Zr3TlO (Cmcm); DFT (r2SCAN); bulk modulus B_0 134 GPa
Zn3WN4 (Pmn21); r2SCAN+rVV10; bulk modulus B_0 166 GPa
TaMoB3 (Cmcm); DFT (r2SCAN); bulk modulus B_0 317 GPa
Pd15InB8 (Cm); DFT (r2SCAN); bulk modulus B_0 171 GPa
AgBi5Nb4O18 (Cm); r2SCAN+rVV10; bulk modulus B_0 78 GPa
Bi3O3S (R-3); r2SCAN+rVV10; bulk modulus B_0 39 GPa
neodymium manganite (NdMnO3) (Pnma); r2SCAN+U; bulk modulus B_0 152 GPa
Nb2Ru3Sn2 (R3m); DFT (r2SCAN); bulk modulus B_0 204 GPa
Sc2Ir2Al (Immm); DFT (r2SCAN); bulk modulus B_0 154 GPa
Ag2CdSiO4 (I-4); DFT (r2SCAN); bulk modulus B_0 102 GPa
Ni3In2S2 (R-3m); DFT (r2SCAN); bulk modulus B_0 86 GPa
HfCoAs (Pnma); DFT-PBEsol; bulk modulus B_0 198 GPa
Pt2Bi3Sb (P2_1); r2SCAN+rVV10; bulk modulus B_0 103 GPa
Pt5Be4Cd (P4/mmm); DFT (LDA); bulk modulus B_0 229 GPa
Sc5Co4Ag (P4/mmm); r2SCAN+rVV10; bulk modulus B_0 98 GPa
Mg4Mo2O9 (C2/c); r2SCAN+U; bulk modulus B_0 156 GPa
WGa31Sb8As24 (R3m); r2SCAN+rVV10; bulk modulus B_0 68 GPa
Zr4AsTe5 (C2/m); DFT (r2SCAN); bulk modulus B_0 53 GPa
TiMnSn4 (P6222); DFT (r2SCAN); bulk modulus B_0 67 GPa
ErIrSi (Pnma); DFT (r2SCAN); bulk modulus B_0 162 GPa
ordered In0.75Al0.25P (P-43m); DFT (r2SCAN); bulk modulus B_0 74 GPa
Sc4Al3C6 (P6_3/mmc); DFT (r2SCAN); bulk modulus B_0 168 GPa
Th2Zr3Ge4 (Pnma); DFT (r2SCAN); bulk modulus B_0 115 GPa
A15 Ta3Au; r2SCAN+rVV10; bulk modulus B_0 220 GPa